First-principles data

2H-gold
functional: TPSS
density of states within about 0.2 eV of the Fermi level: 0.305 states/eV per atom
mean Fermi velocity: 12.43 10⁵ m/s

Ir4ScY3 (P4/mmm)
functional: PBEsol
remark: doubtful
resistivity from phonons at 300 K (in the basal plane): 3.897 μΩ cm
resistivity from phonons at 300 K (along c): 2.491 μΩ cm
electron-phonon coupling constant λ: 0.079
electrons' mean free path at 300 K: 50.27 nm

CaLaRu4P4 (Cmmm)
functional: r2SCAN-L
density of states within about 0.4 eV of the Fermi level: 0.411 states/eV per atom
energy of mixing from CaRu2P2 and LaRu2P2 in the I4/mmm structure: 4.797 meV/atom

PdMoSe4 (P21/c)
functional: HISS
remark: doubtful: the cell and its end members may not have kept one structure
energy of mixing from PdSe2 and MoSe2 in the Pbca structure: 103.2 meV/atom